Computed values

formula	symmetry	theory	remark	formation energy per atom [eV per atom]	observed
IrKTe2	P-3m1, No. 164	PBEsol	-	-0.5	-
Br6Cd2Sr	P-62m, No. 189	PBEsol	-	-1.2	-
CsCl-type CoSi	-	PBEsol	-	-0.5	CoSi (FeSi type, P213): formation enthalpy = -24 kcal/mol
RbKMg2Sb2	P4mm	r2SCAN	-	-0.7	-
As4CaMg5	P-3m1, No. 164	mBEEF	-	-0.9	-
Ca2Se3	I4_1md, No. 109	LDA	-	-1.5	-
IrP2Y	I-4m2, No. 119	RPA@r2SCAN	doubtful: it includes the strain energy of another functional's geometry	-1.0	-
Bi2CaO2S2	Cm, No. 8	SevenNet-0 (machine-learned potential)	-	-1.2	-
IrRu3Sc4	Im-3m, No. 229	PBEsol	-	-0.6	-
Nb2Se4Te2Zr	P3m1, No. 156	optB88-vdW	-	-0.9	-
Al6Ga3Hf2Zr	Fmmm, No. 69	HSE06	-	-0.5	-
O8Sn2TiV	Immm, No. 71	r2SCAN	-	-2.4	-